{"formula": "Mn2Fe3Al3(112) surface", "sg": "Cm", "xc": "DFT-r2SCAN", "surface energy per unit area [J/m²]": 1.79}
{"formula": "FeTaTe3", "sg": "P21/m", "case": "(100) surface", "xc": "r2SCAN+rVV10", "ionization potential [eV]": 4.74}
{"formula": "monoclinic zinc tungsten oxide", "xc": "r2SCAN+U", "modulus of rigidity (G) [GPa]": 57, "Young's modulus (Y) [GPa]": 154}
{"formula": "stannite-type CuZn2GaSe4", "xc": "the study of doping limits (r2SCAN, against HSE06's band edges)", "n-type Fermi-level pinning position below the conduction band edge [eV]": 0.54, "p-type doping limit above the VBM [eV]": 0.26, "lower of the n-type and p-type doping limits [eV]": 0.26}
{"formula": "GaAl3", "sg": "Pm-3m", "xc": "DFT-r2SCAN", "volumetric mass density [g/cm3]": 3.88, "ΔE vs. competing phases [meV per atom]": 57, "cohesive energy per atom [eV atom⁻¹]": 3.35, "electronic DOS g(E_F) [per eV per atom]": 0.42}
{"formula": "Y2Rh2Al", "sg": "Immm", "xc": "DFT-r2SCAN", "volume [Å3/atom]": 20.1}
{"formula": "KAg3Mn(CN)6", "sg": "P312", "xc": "DFT-r2SCAN", "magnetic moment per atom [Bohr magnetons per atom]": 0.00}
{"formula": "Y10Ga3Si3", "sg": "P-62m", "xc": "r2SCAN+rVV10", "equilibrium crystal shape (ECS) elongation": 1, "particle flatness (Wulff model)": 1.13, "percentage area of the main crystallographic form in the equilibrium habit [%]": 34, "weighted surface energy γ̄ (Wulff shape) [J/m²]": 1.369, "formation energy E_f of 5 nm NPs [eV atom⁻¹]": -0.433, "Wulff crystal sphericity": 0.98}
{"formula": "ScWSi", "sg": "P-62m", "xc": "DFT (LDA)", "modulus of rigidity (G) [GPa]": 79, "Young's modulus (Y) [GPa]": 206}
{"formula": "Nb3Pd", "sg": "Pm-3n", "case": "(100) surface", "xc": "DFT-r2SCAN", "surface energy per unit area [J/m²]": 2.46}
{"formula": "ThCr2Si2-type SmCo2Si2", "xc": "DFT-r2SCAN", "remark": "4f levels left out", "calculated band gap [eV]": 0.00}
{"formula": "platinum(210) surface", "sg": "Fm-3m", "measured": "Pt (Fm-3m): mean surface energy 2.28 J/m² (solid at melting point)", "xc": "DFT-r2SCAN", "surface energy per unit area [J/m²]": 2.02}